ordered Sc$_{0.25}$In$_{0.5}$Al$_{0.25}$N [Cmmm, #65] by DFT (PBEsol) => shear modulus (Hill average) 116.9 GPa, Young's modulus (Hill average) 294.1 GPa, Poisson's ratio (Hill average) 0.258, longitudinal speed of sound in a polycrystal 7.360 km/s, transverse speed of sound in a polycrystal 4.203 km/s
B4 magnesium sulfide, started as wurtzite by r2SCAN meta-GGA => shear modulus (Hill average) 21.16 GPa, Young's modulus (Hill average) 56.89 GPa, energy relative to the P42/mnm structure -28.61 meV/atom, Poisson's ratio (Hill average) 0.344, longitudinal speed of sound in a polycrystal 6.556 km/s
At$_6$F$_3$LaLu$_2$ [Cm, #8] by PET-MAD-S 1.6+D3(BJ) (machine-learned potential) => shear modulus (Hill average) 14.77 GPa, Young's modulus (Hill average) 37.93 GPa, Poisson's ratio (Hill average) 0.284
Al$_2$LaY [Amm2, #38] by SevenNet-l3i5 (machine-learned potential) => shear modulus (Hill average) 13.48 GPa, Young's modulus (Hill average) 37.03 GPa, Poisson's ratio (Hill average) 0.373, longitudinal speed of sound in a polycrystal 3.959 km/s, transverse speed of sound in a polycrystal 1.781 km/s, elastic Debye temperature 198.1 K
B$_3$CY$_2$ [Imm2, #44] by MACE-MPA-0 (machine-learned potential) => shear modulus (Hill average) 134.4 GPa, Young's modulus (Hill average) 321.9 GPa, highest zone-centre vibration of the computed cell 681.6 cm⁻¹, Poisson's ratio (Hill average) 0.198, longitudinal speed of sound in a polycrystal 8.060 km/s, transverse speed of sound in a polycrystal 4.947 km/s
BCo$_2$LaSn$_2$ [P4/mmm, #123] by PET-OMat-S (machine-learned potential) => shear modulus (Hill average) 45.21 GPa, Young's modulus (Hill average) 118.2 GPa, elastic constant C11 198.1 GPa, elastic constant C12 64.65 GPa, elastic constant C13 76.50 GPa, elastic constant C33 116.9 GPa
B$_8$TiY$_3$ [P6/mmm, #191] by PET-OMAD-S (machine-learned potential) => shear modulus (Hill average) 162.9 GPa, Young's modulus (Hill average) 372.9 GPa, elastic constant C11 409.3 GPa, elastic constant C12 75.62 GPa, elastic constant C13 67.62 GPa, elastic constant C33 339.4 GPa
ordered In$_{0.5}$Ga$_{2.5}$N$_2$As [P1, #1] by PET-OMat-S (machine-learned potential) => shear modulus (Hill average) 57.08 GPa, Young's modulus (Hill average) 145.3 GPa, highest zone-centre vibration of the computed cell 560.5 cm⁻¹, energy of mixing from In3N2As and Ga3N2As in the Imm2 structure 5.926 meV/atom, Poisson's ratio (Hill average) 0.272, Vickers hardness (empirical estimate) 8.619 GPa
BaInOSr$_2$ [P4/mmm, #123] by SevenNet-0 (machine-learned potential) => shear modulus (Hill average) 21.11 GPa, Young's modulus (Hill average) 54.98 GPa, elastic constant C11 67.36 GPa, elastic constant C12 38.56 GPa, elastic constant C13 32.72 GPa, elastic constant C33 74.79 GPa
InSe$_2$Y [Amm2, #38] by r2SCAN meta-GGA => shear modulus (Hill average) 36.29 GPa, Young's modulus (Hill average) 91.02 GPa, Poisson's ratio (Hill average) 0.254, longitudinal speed of sound in a polycrystal 4.218 km/s, transverse speed of sound in a polycrystal 2.422 km/s, elastic Debye temperature 276.6 K
ordered GeSe$_{0.5}$Te$_{0.5}$ [R3m, #160] by rev-vdW-DF2 => shear modulus (Hill average) 14.44 GPa, Young's modulus (Hill average) 37.67 GPa, elastic constant C11 71.86 GPa, elastic constant C12 28.55 GPa, elastic constant C13 18.43 GPa
AgCaGaMg [F$\bar{4}$3m, #216] by PET-OMAD-S (machine-learned potential) => shear modulus (Hill average) 18.63 GPa, Young's modulus (Hill average) 49.47 GPa, elastic constant C11 61.49 GPa, elastic constant C12 40.89 GPa, elastic constant C44 27.69 GPa, Poisson's ratio (Hill average) 0.327